DFT results

crystal  case  theory  remark  E_FS^seg, bulk NiSi2 interstitial site to NiSi2 fracture surface (negative if bound) [eV]
interstitial B at the Si-terminated NiSi2(111)/Ta-terminated WC-type TaN(0001) coincidence interface  one solute per 0.88 nm² of interface, lattice-matched at 7:12 surface cells with a 10.9° twist, mismatch strain of -1% and -1% taken up by TaN  DFT (r2SCAN)  not checked against measurements; an idealized interface, with no sites tried inside the TaN; the fracture surfaces are metastable; the host has moments that may be an artifact; the conductor would break within itself first; a host atom has crossed to the other face  -3.26
interstitial O at the coincident interface between NiSi2(111) with Si termination and TiN(111) with N termination  one solute per 0.88 nm² of interface, lattice-matched at 7:12 surface cells with a 10.9° twist, mismatch strain of -2.8% and -2.8% taken up by TiN  DFT (r2SCAN)  not checked against measurements; an idealized interface, with no sites tried inside the TiN; the fracture surfaces are metastable; the conductor would break within itself first  -2.95